First-principles data

formula  space group  case  method  result
wurtzite AlN  P63mc  B on Al's site next to Li on Al's site, charge 0, spin 1, about C1 symmetry, nucleus: Li with 4 N at 1.89 to 2.33 Å, part of the defect, 2.33 Å from the atom with the most spin  HSE  contact hyperfine coupling to the lithium-7 nucleus -6.61 MHz; axial component b of the ⁷Li hyperfine tensor (A∥ = A_iso + 2b) -1.42 MHz; e²qQ/h for ⁷Li 0.43 MHz; asymmetry parameter of the electric-field-gradient (EFG) tensor 0.43; local spin population from Voronoi analysis 0.060 electrons; s contribution to the site's PAW-sphere spin magnetisation -0.001 electrons
α-quartz SiO2  P3221  C on O's site next to interstitial Li, charge 0, spin 1/2, about C1 symmetry, nucleus: Li with 4 O at 1.74 to 2.16 Å, part of the defect, 4.69 Å from the atom with the most spin  r2SCAN on HSE06 geometries  contact hyperfine coupling to the lithium-7 nucleus -0.07 MHz; axial component b of the ⁷Li hyperfine tensor (A∥ = A_iso + 2b) 0.26 MHz; e²qQ/h for ⁷Li 0.28 MHz; local spin population from Voronoi analysis 0.000 electrons